{"formula": "NaRa2O6Cl", "sg": "Fm-3m", "xc": "LDA", "remark": "doubtful", "hole mass (harmonic mean over directions) [m_e]": 2.972}
{"formula": "Ga2BNSb2", "sg": "Imm2", "xc": "HSE06", "lowest optical phonon at the zone centre (negative if imaginary) [cm⁻¹]": 43.43}
{"formula": "Rb3Bi3Te2SSe3", "sg": "Cm", "case": "lattice parameters set to K3Bi3Te2SSe3 values", "xc": "PET-OMat-S (machine-learned potential)", "lowest optical phonon at the zone centre (negative if imaginary) [cm⁻¹]": 43.16}
{"formula": "HfIrAuIn", "sg": "F-43m", "case": "lattice parameters set to HfIrCuIn values", "xc": "AM05", "density of states within about 0.2 eV of the Fermi level [states/eV per atom]": 0.510, "mean Fermi velocity [10⁵ m/s]": 5.423}
{"formula": "Y2NiIn", "sg": "P4/mmm", "xc": "HSE06", "remark": "doubtful: it includes the strain energy of another functional's geometry", "energy of formation [eV/atom]": -0.49}
{"formula": "P2Se3", "sg": "P-3m1", "case": "on the lattice of As2Se3", "xc": "r2SCAN+D3(BJ)", "mean distance to the nearest neighbour [Å]": 2.598, "mean distance from the P site to its 6 nearest neighbours [Å]": 2.643}
{"formula": "CoNi2", "sg": "I4/mmm", "case": "-0.5% biaxial strain in the (001) plane", "xc": "mBEEF", "volume [Å³/atom]": 10.4}
{"formula": "TiNi5P", "sg": "P4/mmm", "xc": "LDA", "remark": "doubtful: it includes the strain energy of another functional's geometry", "energy of formation [eV/atom]": -0.54}
{"formula": "PS", "sg": "C2/c", "case": "under an applied pressure of 1 GPa", "xc": "LDA", "computed band gap [eV]": 1.29}
{"formula": "NbAl5", "sg": "Amm2", "xc": "PBEsol", "longitudinal speed of sound in a polycrystal [km/s]": 6.333, "transverse speed of sound in a polycrystal [km/s]": 3.053, "elastic Debye temperature [K]": 404.2}
{"formula": "TiVC2", "sg": "P-6m2", "xc": "LDA", "volume [Å³/atom]": 10.8}
{"formula": "Ag2TeI6", "sg": "P-31m", "xc": "vdW-DF3-opt1", "remark": "without LO-TO splitting", "top optical phonon [cm-1]": 148}